First-principles data

C6H8Cl2N4O8 (space group P21/c)
functional: r2SCAN+rVV10
electron density-of-states effective mass: 13 m_e
Nc at 300 K: 1.2e+21 per cm³
gap to the next-higher conduction band: 0.00 eV
hole effective mass: 9.6 m_e
density of states effective mass of holes: 14 m_e
effective DOS Nv (T = 300 K): 1.3e+21 per cm³

E-phase TiNiSi
functional: DFT (r2SCAN)
density of electronic states at εF: 0.12 per eV per atom

K2TlGdI6 (space group C2)
functional: r2SCAN+rVV10
closest Gd–I contact distance: 3.06 Å
closest Tl–I contact distance: 3.39 Å
closest K–I contact distance: 3.45 Å

CsCl-type ZrZn
functional: DFT (r2SCAN)
11 component of the elastic stiffness tensor in Voigt notation: 155 GPa
12 component of the elastic stiffness tensor in Voigt notation: 94.9 GPa
44 component of the elastic stiffness tensor in Voigt notation: 77.7 GPa

MgGa5O8 (space group F-43m)
functional: DFT (r2SCAN)
density of electronic states at εF: 0.088 per eV per atom

BaPd4Si12 (space group Im-3)
functional: DFT (r2SCAN)
avg. Bader vol. (Ba): 22.8 Å3
avg. Bader vol. (Pd): 20.1 Å3
avg. Bader vol. (Si): 16.5 Å3

RbCdPuTe₃ (space group Cmcm, no. 63)
functional: hybrid DFT (HSE06)
calculated bandgap: 1.7 eV

L21 Rh₂HfIn
functional: DFT (r2SCAN)
Js: 0.081 T
spin polarization of the density of states at the Fermi level: 5 %